Relaxed structures from a DFT study of these cases:
- the etch step (*Ge)3GeH + Cl2(g) → (*Ge)2GeHCl + *GeCl (Cl2 breaking the Ge-Ge back bond) on Ge(111), with one H on each top Ge atom
- the etch step Cl2(g) → Cl (on a further Ge) + Cl (on the site's neighbour Ge), with the surface's Ge-Ge and Ge-Ge parted, and Ge-H formed (the first reaction of Cl2 near the Ge-Ge back bond of (*Ge)3GeH) on Ge(111), with one H on each top Ge atom

They can include metastable forms, forms that only their symmetry keeps from distorting, and reference structures, such as a clean host or a free molecule. Many lattices were held, and may come from another functional. Learned potentials proposed many of the starting structures, and made any amorphous part.

A slab (2 Cl, 54 Ge and 18 H atoms), relaxed in r2SCAN+rVV10 with the first 27 atoms held:
74
Lattice="11.9997 0 0 -5.9999 10.3921 0 0 0 25" pbc="T T F"
H 0 0 6
H 4 0 6
H 8 0 6
H -2 3.464 6
H 2 3.464 6
H 6 3.464 6
H -4 6.928 6
H 0 6.928 6
H 4 6.928 6
Ge 0 0 7.541
Ge 4 0 7.541
Ge 8 0 7.541
Ge -2 3.464 7.541
Ge 2 3.464 7.541
Ge 6 3.464 7.541
Ge -4 6.928 7.541
Ge 0 6.928 7.541
Ge 4 6.928 7.541
Ge 0 2.309 8.358
Ge 4 2.309 8.358
Ge 8 2.309 8.358
Ge -2 5.773 8.358
Ge 2 5.773 8.358
Ge 6 5.773 8.358
Ge -4 9.237 8.358
Ge 0 9.237 8.358
Ge 4 9.237 8.358
Ge 0.002 2.31 10.797
Ge 7.997 2.31 10.796
Ge 4.001 2.458 10.8
Ge 2.137 5.692 10.803
Ge 5.872 5.7 10.805
Ge -1.997 5.764 10.79
Ge -4 9.242 10.795
Ge 0.011 9.24 10.797
Ge 4.003 9.241 10.801
Ge 2.047 1.184 11.549
Ge 5.958 1.182 11.553
Ge 10.001 1.159 11.61
Ge 0.049 4.642 11.551
Ge 7.96 4.643 11.551
Ge 2.014 8.026 11.554
Ge 5.999 8.032 11.559
Ge -1.994 8.076 11.585
Ge 4.007 4.616 12.074
Ge 2.042 1.141 13.98
Ge 5.984 1.141 13.987
Ge 0.006 4.66 13.986
Ge 8.019 4.661 13.986
Ge -1.99 8.09 14.025
Ge 1.926 8.102 13.993
Ge 6.101 8.102 13.998
Ge 10.01 1.158 14.053
Ge 0.053 0.02 14.797
Ge 7.972 0.017 14.795
Ge -1.987 3.487 14.811
Ge -1.988 10.383 14.847
Ge -3.961 6.927 14.868
Ge -0.01 6.929 14.863
Ge 1.723 3.306 15.05
Ge 6.306 3.306 15.052
Ge 4.011 7.702 15.161
Ge 4.014 3.855 15.707
H -5.901 10.387 16.346
H 1.926 10.379 16.344
H -1.987 3.527 16.36
H -3.982 6.922 16.416
H 0.014 6.924 16.41
H 4.009 8.679 16.359
H -1.99 10.355 16.39
H 1.175 2.998 16.471
H 6.856 2.997 16.471
Cl 4.01 5.965 16.754
Cl 4.015 2.771 17.636

A slab (2 Cl, 54 Ge and 18 H atoms), relaxed in r2SCAN+rVV10 with the first 27 atoms held:
74
Lattice="11.9997 0 0 -5.9999 10.3921 0 0 0 27.5" pbc="T T F"
H 0 0 6
H 4 0 6
H 8 0 6
H -2 3.464 6
H 2 3.464 6
H 6 3.464 6
H -4 6.928 6
H 0 6.928 6
H 4 6.928 6
Ge 0 0 7.541
Ge 4 0 7.541
Ge 8 0 7.541
Ge -2 3.464 7.541
Ge 2 3.464 7.541
Ge 6 3.464 7.541
Ge -4 6.928 7.541
Ge 0 6.928 7.541
Ge 4 6.928 7.541
Ge 0 2.309 8.358
Ge 4 2.309 8.358
Ge 8 2.309 8.358
Ge -2 5.773 8.358
Ge 2 5.773 8.358
Ge 6 5.773 8.358
Ge -4 9.237 8.358
Ge 0 9.237 8.358
Ge 4 9.237 8.358
Ge 0.004 2.307 10.794
Ge 3.999 2.308 10.794
Ge 8.008 2.309 10.795
Ge -1.991 5.768 10.794
Ge 2.003 5.767 10.793
Ge 6.007 5.772 10.799
Ge -4.002 9.234 10.796
Ge 0.005 9.227 10.789
Ge 4.012 9.233 10.796
Ge 6.005 1.148 11.593
Ge 10.006 1.15 11.616
Ge 2.003 1.151 11.615
Ge 0.006 4.615 11.62
Ge 4.007 4.616 11.616
Ge 8.009 4.617 11.619
Ge -1.997 8.08 11.604
Ge 2.009 8.078 11.602
Ge 6.007 8.076 11.634
Ge 6.009 1.107 14.035
Ge -1.991 8.071 14.043
Ge 2.01 8.067 14.038
Ge 2.004 1.15 14.059
Ge 10.009 1.15 14.06
Ge 0.008 4.613 14.064
Ge 3.998 4.619 14.063
Ge 8.02 4.62 14.068
Ge 6.008 8.073 14.08
Ge 6.009 3.434 14.77
Ge 0.012 6.925 14.843
Ge -1.996 10.373 14.836
Ge 2.015 10.368 14.838
Ge -1.989 3.455 14.86
Ge 2.009 3.457 14.856
Ge -3.981 6.929 14.857
Ge 4.001 6.925 14.851
Ge -5.993 10.385 14.854
H 0.012 0.002 16.404
H 6.004 3.338 16.353
H -1.99 3.454 16.41
H 2.019 3.457 16.405
H 0.017 6.943 16.394
H 3.947 6.949 16.388
H -3.923 6.956 16.4
H -1.964 10.368 16.385
H 1.986 10.36 16.388
Cl 6.018 5.04 17.476
Cl 6.02 6.713 18.686

A slab (2 Cl, 54 Ge and 18 H atoms), relaxed in r2SCAN+rVV10 with the first 27 atoms held:
74
Lattice="11.9997 0 0 -5.9999 10.3921 0 0 0 27.5" pbc="T T F"
H 0 0 6
H 4 0 6
H 8 0 6
H -2 3.464 6
H 2 3.464 6
H 6 3.464 6
H -4 6.928 6
H 0 6.928 6
H 4 6.928 6
Ge 0 0 7.541
Ge 4 0 7.541
Ge 8 0 7.541
Ge -2 3.464 7.541
Ge 2 3.464 7.541
Ge 6 3.464 7.541
Ge -4 6.928 7.541
Ge 0 6.928 7.541
Ge 4 6.928 7.541
Ge 0 2.309 8.358
Ge 4 2.309 8.358
Ge 8 2.309 8.358
Ge -2 5.773 8.358
Ge 2 5.773 8.358
Ge 6 5.773 8.358
Ge -4 9.237 8.358
Ge 0 9.237 8.358
Ge 4 9.237 8.358
Ge 0.001 2.301 10.796
Ge 3.976 2.311 10.796
Ge 8.034 2.31 10.797
Ge -1.993 5.773 10.79
Ge 1.994 5.77 10.79
Ge 6.001 5.913 10.805
Ge -4.114 9.169 10.804
Ge 0.003 9.198 10.791
Ge 4.122 9.164 10.803
Ge 6.006 1.156 11.537
Ge 4.039 4.643 11.548
Ge 7.968 4.643 11.547
Ge 1.995 1.102 11.578
Ge 10.014 1.096 11.582
Ge 0 4.608 11.614
Ge -2.042 8.096 11.574
Ge 2.051 8.092 11.567
Ge 6.006 8.082 12.038
Ge 6.008 0.805 13.944
Ge 1.988 1.129 14.016
Ge 10.022 1.125 14.022
Ge 3.891 4.693 13.979
Ge 8.117 4.692 13.981
Ge 2.015 8.046 13.999
Ge -2.002 8.053 14.011
Ge 0.003 4.602 14.06
H 6.005 2.282 14.727
Ge 2 3.426 14.843
Ge 10.009 3.422 14.846
Ge 0.009 6.925 14.82
Ge 6.002 3.945 14.877
Ge -2.058 10.327 14.853
Ge 2.072 10.315 14.852
Ge 0.007 0.123 15.036
Ge -3.857 6.882 15.044
Ge 3.874 6.885 15.038
Ge 6.006 8.074 15.289
H 2.056 3.443 16.388
H 9.961 3.439 16.391
H 0.019 6.959 16.368
H -1.958 10.35 16.395
H 1.972 10.328 16.394
H 0.015 0.651 16.494
H -3.402 6.595 16.497
H 3.419 6.595 16.483
Cl 6.013 3.999 17.047
Cl 5.995 8.074 17.548

A slab (2 Cl, 54 Ge and 18 H atoms), relaxed in r2SCAN+rVV10 with the first 27 atoms held:
74
Lattice="11.9997 0 0 -5.9999 10.3921 0 0 0 27.5" pbc="T T F"
H 0 0 6
H 4 0 6
H 8 0 6
H -2 3.464 6
H 2 3.464 6
H 6 3.464 6
H -4 6.928 6
H 0 6.928 6
H 4 6.928 6
Ge 0 0 7.541
Ge 4 0 7.541
Ge 8 0 7.541
Ge -2 3.464 7.541
Ge 2 3.464 7.541
Ge 6 3.464 7.541
Ge -4 6.928 7.541
Ge 0 6.928 7.541
Ge 4 6.928 7.541
Ge 0 2.309 8.358
Ge 4 2.309 8.358
Ge 8 2.309 8.358
Ge -2 5.773 8.358
Ge 2 5.773 8.358
Ge 6 5.773 8.358
Ge -4 9.237 8.358
Ge 0 9.237 8.358
Ge 4 9.237 8.358
Ge 0 2.31 10.794
Ge 4.002 2.316 10.796
Ge 8 2.31 10.794
Ge -1.997 5.769 10.796
Ge 2.003 5.776 10.8
Ge 5.999 5.774 10.795
Ge -4 9.243 10.788
Ge 0.008 9.239 10.796
Ge 4.003 9.242 10.793
Ge 2.003 1.158 11.606
Ge 6.002 1.156 11.615
Ge 10.001 1.157 11.618
Ge 0.006 4.616 11.621
Ge 4.003 4.622 11.63
Ge 8.001 4.619 11.613
Ge -1.997 8.083 11.596
Ge 2.01 8.085 11.621
Ge 6.005 8.086 11.603
Ge 2 1.163 14.044
Ge -2.021 8.1 14.038
Ge 6.001 8.088 14.038
Ge 6.004 1.157 14.059
Ge 10.001 1.156 14.063
Ge 0.007 4.603 14.068
Ge 4.006 4.624 14.076
Ge 8.001 4.618 14.055
Ge 2.026 8.089 14.066
Ge 0.008 -0.001 14.835
Ge 3.998 0.009 14.836
Ge -0.003 6.936 14.769
Ge 7.995 6.929 14.831
Ge 8.002 0.002 14.856
Ge -2.001 3.465 14.855
Ge 2.013 3.459 14.862
Ge 6.005 3.464 14.856
Ge 4.024 6.932 14.856
H 2.02 3.4 16.406
H -2 3.465 16.404
H 6.019 3.458 16.405
H -3.999 6.94 16.381
H -0.056 6.966 16.362
H 4.084 6.96 16.392
H -5.982 10.381 16.384
H -2.006 10.385 16.385
H 2.004 10.385 16.405
Cl 1.362 6.188 17.477
Cl 2.806 5.396 18.743

A slab (2 Cl, 54 Ge and 18 H atoms), relaxed in r2SCAN+rVV10 with the first 27 atoms held:
74
Lattice="11.9997 0 0 -5.9999 10.3921 0 0 0 27.5" pbc="T T F"
H 0 0 6
H 4 0 6
H 8 0 6
H -2 3.464 6
H 2 3.464 6
H 6 3.464 6
H -4 6.928 6
H 0 6.928 6
H 4 6.928 6
Ge 0 0 7.541
Ge 4 0 7.541
Ge 8 0 7.541
Ge -2 3.464 7.541
Ge 2 3.464 7.541
Ge 6 3.464 7.541
Ge -4 6.928 7.541
Ge 0 6.928 7.541
Ge 4 6.928 7.541
Ge 0 2.309 8.358
Ge 4 2.309 8.358
Ge 8 2.309 8.358
Ge -2 5.773 8.358
Ge 2 5.773 8.358
Ge 6 5.773 8.358
Ge -4 9.237 8.358
Ge 0 9.237 8.358
Ge 4 9.237 8.358
Ge 0 2.311 10.794
Ge 3.997 2.316 10.797
Ge 8 2.309 10.794
Ge -1.998 5.776 10.793
Ge 2.002 5.774 10.796
Ge 5.996 5.773 10.797
Ge -4.001 9.238 10.794
Ge 0 9.235 10.793
Ge 4 9.237 10.795
Ge 2.001 1.155 11.613
Ge 5.999 1.153 11.603
Ge 10.002 1.154 11.613
Ge 0.002 4.62 11.61
Ge 4 4.621 11.633
Ge 8.001 4.62 11.605
Ge -2 8.083 11.614
Ge 2.001 8.083 11.614
Ge 6.002 8.082 11.617
Ge 6.004 1.129 14.047
Ge 8.022 4.626 14.049
Ge 2.001 1.158 14.056
Ge 10.003 1.152 14.056
Ge 0.009 4.618 14.051
Ge 4 4.621 14.08
Ge -1.998 8.081 14.058
Ge 2.008 8.075 14.054
Ge 6.001 8.082 14.059
Ge 6.021 3.45 14.789
Ge -1.987 3.461 14.844
Ge -3.998 6.93 14.849
Ge 0.007 6.925 14.842
Ge -5.995 10.39 14.845
Ge -2.002 10.39 14.847
Ge 2.01 10.38 14.844
Ge 2.001 3.462 14.857
Ge 4.006 6.933 14.855
H 4.011 0 16.397
H 6.074 3.409 16.369
H -1.989 3.463 16.394
H 1.975 3.454 16.404
H -3.994 6.919 16.398
H 0.01 6.921 16.392
H 3.995 6.974 16.393
H -5.992 10.389 16.395
H 2.008 10.375 16.395
Cl 4.76 4.322 17.669
Cl 3.477 5.202 19.008

A slab (2 Cl, 54 Ge and 18 H atoms), relaxed in r2SCAN+rVV10 with the first 27 atoms held:
74
Lattice="11.9997 0 0 -5.9999 10.3921 0 0 0 27.5" pbc="T T F"
H 0 0 6
H 4 0 6
H 8 0 6
H -2 3.464 6
H 2 3.464 6
H 6 3.464 6
H -4 6.928 6
H 0 6.928 6
H 4 6.928 6
Ge 0 0 7.541
Ge 4 0 7.541
Ge 8 0 7.541
Ge -2 3.464 7.541
Ge 2 3.464 7.541
Ge 6 3.464 7.541
Ge -4 6.928 7.541
Ge 0 6.928 7.541
Ge 4 6.928 7.541
Ge 0 2.309 8.358
Ge 4 2.309 8.358
Ge 8 2.309 8.358
Ge -2 5.773 8.358
Ge 2 5.773 8.358
Ge 6 5.773 8.358
Ge -4 9.237 8.358
Ge 0 9.237 8.358
Ge 4 9.237 8.358
Ge -0.002 2.309 10.795
Ge 4.001 2.313 10.796
Ge 8 2.308 10.794
Ge -1.996 5.767 10.796
Ge 2.002 5.772 10.801
Ge 5.997 5.771 10.795
Ge -4.001 9.238 10.788
Ge 0.006 9.237 10.796
Ge 4 9.239 10.793
Ge 2.001 1.153 11.604
Ge 6 1.154 11.614
Ge 10 1.154 11.618
Ge 0.005 4.614 11.627
Ge 4.001 4.619 11.632
Ge 8 4.616 11.61
Ge -1.999 8.081 11.597
Ge 2.007 8.08 11.623
Ge 6.001 8.082 11.602
Ge 1.997 1.156 14.042
Ge -2.021 8.095 14.038
Ge 5.997 8.083 14.038
Ge 6.001 1.154 14.057
Ge 9.999 1.155 14.063
Ge 0.007 4.604 14.076
Ge 4.002 4.619 14.078
Ge 7.999 4.616 14.053
Ge 2.021 8.085 14.07
Ge 3.996 0.005 14.835
Ge -0.006 6.937 14.787
Ge 7.992 6.927 14.829
Ge -5.996 10.387 14.835
Ge 7.999 0.001 14.854
Ge 2.01 3.451 14.863
Ge 6.004 3.461 14.852
Ge 9.996 3.464 14.856
Ge 4.02 6.928 14.857
H 7.999 0 16.403
H 2.022 3.388 16.407
H 6.019 3.456 16.401
H 9.992 3.462 16.405
H -4.001 6.934 16.379
H -0.06 6.972 16.373
H 4.084 6.956 16.393
H -5.984 10.379 16.384
H -2.006 10.383 16.385
Cl 1.406 6.152 17.533
Cl 2.855 5.339 18.753

A slab (2 Cl, 54 Ge and 18 H atoms), relaxed in r2SCAN+rVV10 with the first 27 atoms held:
74
Lattice="11.9997 0 0 -5.9999 10.3921 0 0 0 25" pbc="T T F"
H 0 0 6
H 4 0 6
H 8 0 6
H -2 3.464 6
H 2 3.464 6
H 6 3.464 6
H -4 6.928 6
H 0 6.928 6
H 4 6.928 6
Ge 0 0 7.541
Ge 4 0 7.541
Ge 8 0 7.541
Ge -2 3.464 7.541
Ge 2 3.464 7.541
Ge 6 3.464 7.541
Ge -4 6.928 7.541
Ge 0 6.928 7.541
Ge 4 6.928 7.541
Ge 0 2.309 8.358
Ge 4 2.309 8.358
Ge 8 2.309 8.358
Ge -2 5.773 8.358
Ge 2 5.773 8.358
Ge 6 5.773 8.358
Ge -4 9.237 8.358
Ge 0 9.237 8.358
Ge 4 9.237 8.358
Ge 3.997 2.139 10.7
Ge -0.007 2.356 10.796
Ge 8.006 2.355 10.797
Ge -2.001 5.817 10.803
Ge 2.031 5.791 10.815
Ge 5.971 5.787 10.817
Ge -4.049 9.215 10.818
Ge 0.048 9.217 10.818
Ge 3.999 9.268 10.83
Ge 4.002 4.412 11.386
Ge 1.968 1.146 11.583
Ge 6.032 1.148 11.582
Ge 10.001 1.201 11.628
Ge 0.012 4.673 11.614
Ge 7.992 4.671 11.619
Ge -1.999 8.131 11.623
Ge 2.042 8.11 11.764
Ge 5.957 8.107 11.764
Cl 3.989 6.341 13.558
Ge 4.006 4.17 13.787
Ge 2.036 1.289 14.005
Ge 5.968 1.288 14.005
Ge 10.003 1.326 14.072
Ge 0.02 4.774 14.06
Ge 7.988 4.77 14.066
Ge -1.998 8.176 14.07
Ge 1.979 8.359 14.29
Ge 6.024 8.355 14.289
Ge 4.003 0.108 14.829
Ge 0.067 0.289 14.887
Ge 7.94 0.294 14.886
Ge 1.967 3.546 14.857
Ge 6.043 3.545 14.859
Ge -1.993 3.637 14.852
Ge -4.002 7.063 14.93
Ge 0.01 7.065 14.93
Ge 4.002 8.067 15.699
H 4.005 0.137 16.379
H 0.11 0.414 16.431
H 7.9 0.415 16.43
H 2.094 3.511 16.394
H 5.918 3.506 16.397
H -1.99 3.606 16.402
H -3.892 6.966 16.473
H -0.096 6.965 16.471
H 4.005 9.123 16.841
Cl 4.002 6.204 16.873
